An In atom (bonded to 6 O; 2.31 Å from the defect) at an O vacancy (charge +2; the missing O was bonded to 3 In and 1 Zn; nearest metals In at 2.3 Å, In at 2.3 Å, Zn at 2.5 Å, In at 2.5 Å and Ga at 3.4 Å) in amorphous 3:2:1 indium-gallium-zinc oxide was studied in DFT (r2SCAN) (remark: such values missed their lab check, which had only other elements; a learned potential made the glass; includes a lasting rearrangement of the glass), where its quadrupole coupling C_Q of ¹¹⁵In equals -224 MHz and its field-gradient asymmetry η equals 0.82.

An In atom (bonded to 6 O at 2.03 to 2.30 Å) in amorphous In-Ga-O with In:Ga = 1:1 (defect-free, quenched sample 6) was studied in LAK on r2SCAN geometries (remark: such values missed their lab check, which had only other elements; a learned potential made the glass), where its quadrupole coupling C_Q of ¹¹⁵In equals -240 MHz.

Within HSE06 on r2SCAN geometries, an In atom (bonded to 4 O; to 5 O without the defect; 3.52 Å from the defect) at two interstitial H from a split H2 (charge 0; as one H on metal and a hydroxyl; the metals nearest to either H are Zn at 1.7 Å, Zn at 1.8 Å, In at 2.7 Å, Zn at 2.7 Å and Zn at 2.7 Å) in amorphous 5:1:6 indium-gallium-zinc oxide (remark: such values missed their lab check, which had only other elements; a learned potential made the glass) is found to have a quadrupole coupling C_Q of ¹¹⁵In of -106 MHz.

An In atom (bonded to 6 O; 3.83 Å from the defect) at an O vacancy (charge 0; the missing O was bonded to 3 In and 1 Ga; nearest metals In at 1.8 Å, In at 2.0 Å, Ga at 2.1 Å, In at 2.7 Å and Ga at 3.7 Å) in amorphous In-Ga oxide (In:Ga = 3:1) was studied in LAK on r2SCAN geometries (remark: such values missed their lab check, which had only other elements; a learned potential made the glass; it may ionize in a larger cell), where its quadrupole coupling C_Q of ¹¹⁵In equals -166 MHz.

An In atom (bonded to 5 O; 3.45 Å from the defect) at an O vacancy holding two H (charge 0; as two H on metals; the missing O was bonded to 3 In; nearest metals In at 1.8 Å, In at 2.2 Å, In at 2.3 Å, In at 3.1 Å and In at 3.3 Å) in amorphous In-Zn-O with In:Zn = 5:1 was studied in DFT (r2SCAN) (remark: such values missed their lab check, which had only other elements; a learned potential made the glass; includes a lasting rearrangement of the glass), where its quadrupole coupling C_Q of ¹¹⁵In equals -129 MHz and its field-gradient asymmetry η equals 0.56.

Within r2SCAN with semicore states, an In atom (bonded to 5 O at 2.04 to 2.19 Å) in amorphous In-Ga oxide (In:Ga = 2:1) (defect-free, quenched sample 6) (remark: such values missed their lab check, which had only other elements; a learned potential made the glass) is found to have a quadrupole coupling C_Q of ¹¹⁵In of -245 MHz.

Within r2SCAN with semicore states, an In atom (bonded to 6 O at 2.10 to 2.22 Å) in amorphous In-Zn-O with In:Zn = 1:1 (defect-free, quenched sample 7) (remark: such values missed their lab check, which had only other elements; a learned potential made the glass) is found to have a quadrupole coupling C_Q of ¹¹⁵In of 115 MHz.

Within LAK on r2SCAN geometries, an In atom (bonded to 6 O at 2.10 to 2.37 Å) in glassy In2O3 (defect-free, quenched sample 5) (remark: such values missed their lab check, which had only other elements; a learned potential made the glass; the sign means little, as η is near 1) is found to have a quadrupole coupling C_Q of ¹¹⁵In of 187 MHz.